DFT results

When vanadium substituting for Si paired with Cl substituting for C in 4H-silicon carbide (4H polytype, charge 0, spin 1, on the quasi-cubic site of C and the quasi-cubic site of Si, about Cs symmetry, nucleus: C with 3 Si at 1.84 Å and 1 V at 1.98 Å, 1.98 Å from the atom with the most spin, mean of 3 alike) is calculated with r²SCAN on HSE06 geometries (remark: in a test radical the isotropic part was over 25% off the all-electron value), the isotropic ¹³C hyperfine coupling a is -9.13 MHz and the axial ¹³C hyperfine coupling b (A∥ = a + 2b) is 1.70 MHz.

We ran HSE06 on Gaᵢ-B_Ga in hexagonal gallium(III) nitride (charge 0, spin 1/2, about Cs symmetry, nucleus: N with 1 B at 1.32 Å and 2 Ga at 1.88 Å, with the most spin) (remark: the sign means little, as η is near 1) and found that its quadrupole coupling eQVzz/h of ¹⁴N is -3.09 MHz and its field-gradient asymmetry η is 0.96.

We ran HSE06 on a Rh_Zr center in ordered Hf₀.₅Zr₀.₅O₂ in P1̄ (chemically ordered alloy) (remark: less sure for a partly filled d or f shell; the host's gap may be too narrow) and found that its transition level above valence band (+1/0) is 0.93 eV, its transition level below conduction band (+1/0) is 4.52 eV, its transition level above valence band (0/-1) is 1.79 eV and its transition level below conduction band (0/-1) is 3.66 eV.

When Cl on O's site next to Ga on Zr's site in monoclinic ZrO2 in P21/c (charge +1, spin 1/2, on the O site with 3 Zr at a mean 2.09 Å, about C1 symmetry, nucleus: O with 1 Ga at 1.89 Å and 2 Zr at 2.10 to 2.13 Å, 2.72 Å from the atom with the most spin) is calculated with r²SCAN on HSE06 geometries (remark: this charge is never the stable one), the quadrupole coupling eQVzz/h of ¹⁷O is -3.41 MHz and the net spin on the atom (in its Voronoi cell) is 0.025 electrons.

When an O atom (in C9H21O3Ti; bonded to C and Ti, and to In of the surface; one of 2 alike) of the adsorbed product of the step O-H* + Ti(OiPr)4 → O-Ti(OiPr)3* + iPrOH on hydroxylated bixbyite In₂O₃(111) surface with 3.4 bridging OH groups per nm² (adsorbed at an areal density of 0.56/nm²) is calculated with r²SCAN on r²SCAN+rVV10 geometries (remark: the product may have lower forms), the Bader charge of O (ground state) is -1.19 e, the Bader charge of O (with the core hole, counting its charge) is -0.72 e and the adsorbate's gain of Bader electrons with the core hole (which overstates the charge transfer) is 0.23.

We ran LAK ΔSCF on r²SCAN geometries on an In atom (neighbours O at 2.07, 2.11, 2.20, 2.23 and 2.36 Å; H at 1.79 Å; nearest metal Ga at 2.92 Å; 1.79 Å from the defect) at interstitial H (charge -1; as H on metal; nearest metals In at 1.8 Å, Ga at 2.0 Å, Zn at 2.0 Å, Ga at 2.8 Å and Ga at 3.1 Å) in amorphous In-Ga-Zn oxide (In:Ga:Zn = 3:2:1) (remark: not checked against measurements; a learned potential made the glass; usually not the lowest form at this charge; without the cell's charged background, about 0.2 eV higher per unit of positive charge) and found that its core-level In 3d binding-energy shift (relative to its element's mean in the defect-free film) is 0.03 eV.

We ran transition-state theory on RPBE with r²SCAN+rVV10's prefactor on a single Ge adatom on bare TiC(100) (remark: the same calculation in r2SCAN+rVV10 missed its lab check on barriers) and found that its rate per path of hopping in the easiest direction (25 °C) is 1.7e+10 s⁻¹ and its rate per path of hopping in the easiest direction (100 °C) is 4.1e+10 s⁻¹.

We ran r²SCAN+rVV10 on t-phase HfO₂ (P42/nmc) anion-doped with Se on 1.56% of the anion sublattice (Hf₃₂O₆₃Se supercell, cell shape and volume relaxed to zero stress) (remark: this method missed its lab check; the tetragonal cell is distorted, and is tetragonal only on average; the cell is held, and may deform if free) and found that its mean static permittivity (at fixed strain) is 37.2, its lowest principal static permittivity (at fixed strain) is 17.4, its middle principal static permittivity (at fixed strain) is 38.5 and its highest principal static permittivity (at fixed strain) is 55.7.